Cu<sub>3</sub>BS<sub>4</sub> in No. 121 / Boltzmann equation in r2SCAN+rVV10 (remark: without scattering by electrons; metallic, and in good metals electrons carry most of the heat; the lattice part leaves out scattering by electrons, so may be too high) / electronic thermal conductivity by Wiedemann Franz at 300 K (r2SCAN): 23.00 W/(m K) / ratio of the best direction's lattice thermal conductivity to the worst's at 300 K by the Boltzmann equation in r2SCAN: 1.01 / lattice thermal conductivity in its worst direction at 300 K by the Boltzmann equation in r2SCAN: 11.31 W/(m K) / mean lattice thermal conductivity in r2SCAN with dispersion forces at 300 K: 11.4 W/(m K)
Ge<sub>3</sub>Te<sub>4</sub> in No. 166 / Boltzmann equation in r2SCAN+rVV10 (remark: without scattering by electrons; metallic, and in good metals electrons carry most of the heat; the lattice part leaves out scattering by electrons, so may be too high) / electronic thermal conductivity by Wiedemann Franz at 300 K (r2SCAN): 10.00 W/(m K) / ratio of the best direction's lattice thermal conductivity to the worst's at 300 K by the Boltzmann equation in r2SCAN: 4.32 / lattice thermal conductivity in its worst direction at 300 K by the Boltzmann equation in r2SCAN: 0.56 W/(m K) / mean lattice thermal conductivity at 300 K by the Boltzmann equation in r2SCAN: 1.80 W/(m K)
GaY<sub>2</sub>P in No. 63 / Boltzmann equation in the hybrid HSE06 (remark: without scattering by electrons; metallic, and in good metals electrons carry most of the heat; the lattice part leaves out scattering by electrons, so may be too high) / electronic thermal conductivity by Wiedemann Franz at 300 K (r2SCAN): 19.00 W/(m K) / ratio of the best direction's lattice thermal conductivity to the worst's at 300 K by the Boltzmann equation in HSE06: 3.03 / lattice thermal conductivity in its worst direction at 300 K by the Boltzmann equation in HSE06: 4.18 W/(m K) / mean lattice thermal conductivity at 300 K by the Boltzmann equation in HSE06: 9.10 W/(m K)
ZrTe<sub>4</sub> in No. 124 / Boltzmann equation in r2SCAN (remark: without scattering by electrons; metallic, and in good metals electrons carry most of the heat; the lattice part leaves out scattering by electrons, so may be too high) / electronic thermal conductivity by Wiedemann Franz at 300 K (r2SCAN): 8.10 W/(m K) / ratio of the best direction's lattice thermal conductivity to the worst's at 300 K by the Boltzmann equation in r2SCAN: 1.62 / lattice thermal conductivity in its worst direction at 300 K by the Boltzmann equation in r2SCAN: 3.28 W/(m K) / mean lattice thermal conductivity in r2SCAN at 300 K: 3.95 W/(m K)